DFT results

monoclinic Li3UO4 (P2/c); PBEsol0; largest local spin magnetic moment μ_spin: 0.841 μB
tetragonal La2MnZnAs2O2 (P-4m2); PBEsol; largest local spin magnetic moment μ_spin: 3.527 μB; E_MCA (positive: easy axis, negative: easy plane): -0.019 meV per atom; magnetocrystalline anisotropy constant K (K > 0 for an easy axis): -0.166 MJ/m³; orbital contribution to the magnetic moment of the most magnetic element: 0.026 μB; directionally averaged hole effective mass (harmonic mean): 0.958 m_0
Cs2MnF2I4 (I4/mmm); HSE06; largest local spin magnetic moment μ_spin: 3.450 μB
cubic Cs2KVBr6 (Fm-3m), FM state; PBEsol+SOC; largest local spin magnetic moment μ_spin: 1.890 μB; largest orbital moment magnitude on any atom: 0.131 μB
KNaMnCl6 (C2), spins 120° spiral; PBE0; largest local spin magnetic moment μ_spin: 3.068 μB; relative total energy (ferromagnetic start = 0): 1.223 meV per Mn atom
C4H12F2CuN20 (P4nc); r2SCAN+D3(BJ)-ATM; largest local spin magnetic moment μ_spin: 0.708 μB
BaCrPO6 (P312); PBEsol+SOC; largest local spin magnetic moment μ_spin: 1.063 μB; largest orbital moment magnitude on any atom: 0.007 μB
cubic V3NiN (Pm-3m), in the V3PtN lattice; PBEsol; largest local spin magnetic moment μ_spin: 0.000 μB; VRH Poisson's ratio: 0.302; longitudinal sound speed in the polycrystalline material: 7.186 km s⁻¹; transverse acoustic velocity vT in polycrystalline form: 3.828 km s⁻¹; θD^el: 560.1 K